{"formula": "Ta9VMo6", "sg": "Cm", "case": "close pair", "xc": "MS-PBEl", "D(E) averaged from about 0.4 eV below to about 0.4 eV above EF [states/eV per atom]": 0.907}
{"formula": "Ba2SrMg", "sg": "P4/mmm", "xc": "SevenNet-0 (machine-learned potential)", "K0 [GPa]": 14}
{"formula": "monoclinic MgWO4", "case": "Ni-on-Mg substitution, 1 out of 8", "xc": "PBEsol+DMFT", "largest long-lived d-shell local moment in the paramagnetic state [μB]": 1.856, "maximum equal-time d-shell moment [μB]": 1.899}
{"formula": "Pt(001) slab", "sg": "Fm-3m", "case": "9.8 Å thick", "xc": "TM", "vacuum work function [eV]": 5.7, "measured": "Pt (fcc, Fm-3m): work function = 5.65 eV (298 K)"}
{"formula": "Ca3Au4Sn", "sg": "R-3m", "case": "Pt-on-Au substitution (14-fold site), 1 out of 16", "xc": "r2SCAN meta-GGA", "substitution energy [eV]": -0.1}
{"formula": "YNiSiN(100) slab", "sg": "P4/nmm", "case": "5.4 Å thick", "xc": "HSE06 hybrid DFT", "remark": "doubtful: it includes the strain energy of another functional's geometry", "surface energy γ [J m⁻²]": 1.8}
{"formula": "Ti6AlAs2", "sg": "P31m", "case": "neutral As vacancy, 27-atom supercell, referenced to the pure elements", "xc": "PET-OMAD-S (machine-learned potential)", "defect formation energy [eV]": 3.9}
{"formula": "YAu(100) slab", "sg": "Cmcm", "case": "9.2 Å thick", "xc": "r2SCAN meta-GGA", "surface energy γ [J m⁻²]": 1.2}
{"formula": "LaPdZnGa2(100) slab", "sg": "I-4m2", "case": "8.7 Å thick", "xc": "HSE06 hybrid DFT", "D(E) averaged from about 0.2 eV below to about 0.2 eV above EF [states/eV per atom]": 0.390}
{"formula": "WIrCo2", "sg": "Ama2", "case": "Ru-on-Co substitution (next to 6 Co, 2 Ir and 4 W), 1 out of 16", "xc": "r2SCAN meta-GGA", "D(E) averaged from about 0.4 eV below to about 0.4 eV above EF [states/eV per atom]": 0.555, "spin polarization P close to the Fermi level [%]": -0.61, "net magnetic moment of the simulation cell (spin only) [μB]": 13.05, "maximum site-projected spin moment [μB]": 1.265}
{"formula": "ordered GaTe0.375Se0.5S0.125", "sg": "Pm", "case": "neutral Te vacancy (site 3 of 3), 32-atom supercell, referenced to the pure elements", "xc": "HSE06+D3(BJ)", "remark": "doubtful: it includes the strain energy of another functional's geometry", "defect formation energy [eV]": 3.0}
{"formula": "BaMgAg", "sg": "I4/mmm", "xc": "r2SCAN meta-GGA", "D(E) averaged from about 0.4 eV below to about 0.4 eV above EF [states/eV per atom]": 0.722}
{"formula": "SrInAlGe2", "sg": "P3m1", "case": "(11-20) surface, 6.5 Å film", "xc": "DFT-LDA", "theoretical bandgap energy [eV]": 0.0}
{"formula": "orthorhombic SiAs2", "case": "2D sheet, N = 2 layers", "xc": "rVV10", "ionization potential [eV]": 5.1}
{"formula": "Rh2CuAl3", "sg": "P4/mmm", "case": "(110) surface, 8.3 Å film", "xc": "HISS", "theoretical bandgap energy [eV]": 0.0}
{"formula": "BaAlGeF", "sg": "P4/nmm", "case": "(101) surface, 11.6 Å film", "xc": "HSE06 hybrid DFT", "theoretical bandgap energy [eV]": 0.2}